diamond (carbon), cobalt substitutional, charge state -2, 3 unpaired electrons; PBEsol (remark: its small supercell probably lowers the symmetry; from a small supercell, whose images affect the defect strongly); Co-C bond length (4 nearest C atoms): 1.76 Å; Co–C stretching force constant for the 4 nearest C neighbors: 24.3 eV/Å²